Task: estimate the PBE result for BaMnCoAs2 in I-4m2 (remark: doubtful).
Answer: energy of formation -0.60 eV/atom

Task: estimate the LDA result for Al3As2Sb in Imm2, #44 (remark: doubtful: it includes the strain energy of another functional's geometry).
Answer: energy of formation -0.34 eV/atom

Q: What does rSCAN give for AgGe2Na3S6 in P1, #1 (remark: doubtful: it includes the strain energy of another functional's geometry)?
A: The energy of formation is -0.81 eV/atom.

Task: estimate the PET-OMAD-S+D3(BJ) (machine-learned potential) result for AlAsCuI in I212121, #24.
Answer: energy of formation -0.17 eV/atom

Task: estimate the r²SCAN result for Al2B5N8Sc in Cm, #8.
Answer: energy of formation -1.02 eV/atom

Task: estimate the PBE+D3(BJ) result for Cl18GePb3Si2 in R32, #155.
Answer: energy of formation -1.09 eV/atom

Q: What does WC give for TiBiFe2O6 in R3 (remark: not the ground state)?
A: The energy of formation is -1.76 eV/atom.

Q: What does PBE+D3(BJ) give for a 2D sheet of N2PbSi in P3m1, #156 (1 layer)?
A: The energy of formation is -0.09 eV/atom.

Task: estimate the LDA result for Si7CGe6 in Cm.
Answer: energy of formation 0.12 eV/atom

Task: estimate the PBEsol+D3(BJ) result for ordered Ge0.25Si0.75O2 in Cmmm, #65.
Answer: energy of formation -2.57 eV/atom

Q: What does PBE give for Ge2Si4Ta3 in C2, #5?
A: The energy of formation is -0.37 eV/atom.

Q: What does MACE-MPA-0 (machine-learned potential) give for zinc metasilicate in Ibam, #72?
A: The energy of formation is -2.40 eV/atom.
Measurements on ZnSiO3 (phase not stated) find a formation enthalpy of -1260 kJ/mol (298 K).

Q: What does r²SCAN give for As4Fe in C2/c, #15 (remark: doubtful: it includes the strain energy of another functional's geometry)?
A: The energy of formation is -0.08 eV/atom.

Q: What does SevenNet-0 (machine-learned potential) give for GdB12 in Fm-3m?
A: The energy of formation is -0.29 eV/atom.

Q: What does PBEsol give for AuCuSn2 in P312, #149?
A: The energy of formation is -0.13 eV/atom.

Q: What does r²SCAN give for InGa2B3N3P3 in P31m?
A: The energy of formation is -0.42 eV/atom.